Simulation summary

Within rev-vdW-DF2//r2SCAN+rVV10, the reaction Si-H* + SiH3Cl → Si-SiH3* + HCl on (110)-oriented silicon terminated with one hydrogen per topmost surface atom (slab cell with a surface area of 1.25 nm²) (remark: r2SCAN+rVV10 missed its lab check on barriers) is found to have a reaction barrier from the adsorbed state of 2.13 eV and an apparent activation energy relative to the separated reactants of 1.92 eV.

Within ωB97M-V//r2SCAN+rVV10, the reaction O-SiH(NMe2)2* → O-SiH(NMeCH2)* + HNMe2 (hydrogen transfer between ligands; following O-H* + SiH(NMe2)3 → O-SiH(NMe2)2* + HNMe2; the grafted Si is bonded to one O of the surface) on α-cristobalite SiO2(101) with single silanols (one OH per surface Si) at 4.9 per nm² (lateral cell area of 1.63 nm²) (remark: not checked against measurements; a lower path may exist) is found to have an activation barrier of 2.70 eV.